Computed values

| Compound | Method | Remark | Result |
|---|---|---|---|
| Li adatom on a free-standing 1H-MoS2 monolayer containing a single top-layer S vacancy | RPBE on r2SCAN+rVV10 geometries | the same calculation in r2SCAN+rVV10 missed its lab check | binding energy at the global-minimum site with respect to the free atom, positive if bound 2.30 eV; ΔETS for atom permeation, referenced to the gas-phase atom 2.76 eV; energy relative to an adatom on the pristine sheet at its deepest site -0.89 eV; energy of the penetration transition state referenced to the adatom on the pristine sheet 4.16 eV |
| WH adsorbed on W(110) | optB88-vdW//rev-vdW-DF2 | the same calculation in rev-vdW-DF2 missed its lab check | formation energy with respect to solid W and gas-phase H2 0.77 eV |